| crystal | space group | case | method | remark | result |
|---|---|---|---|---|---|
| In4SiGeS10 | P1 | - | AK13 | - | conduction-band effective mass 0.86 m_0 |
| CsAg3F6 | P1 | Cd substituting for Ag (site 1 of 3), 1 in 9 | SOGGA | doubtful | cell spin magnetic moment 0.000 μB; largest atomic spin magnetic moment 0.000 μB |
| ScZrGa4 (010) | Imm2 | 6.6-Å-thick slab | HSE06 hybrid DFT | - | D(E) averaged from about 0.2 eV below to about 0.2 eV above EF 0.406 states/eV per atom |
| Co2ZnSi | P4/mmm | (110) surface, 15.2 Å film | HSE06 hybrid DFT | - | theoretical band gap 0.00 eV |